Crystal & Symmetry & System & Functional & Remark & Result \\
\hline
orthorhombic CdSr$_{2}$RhO$_{5}$ & Immm & -0.75% biaxial strain in the (001) plane & DFT-HSE06 & doubtful: the k-mesh, or the interpolation on it, may be too coarse & average DOS within approximately ±0.2 eV of the Fermi level 0.089 states/eV per atom \\
trigonal Hf$_{3}$ZrS$_{2}$Se$_{6}$ & P3m1 & on the lattice of Hf3TiS2Se6 & HSE06+D3(BJ) & - & calculated band gap E$_{g}$ 0.88 eV \\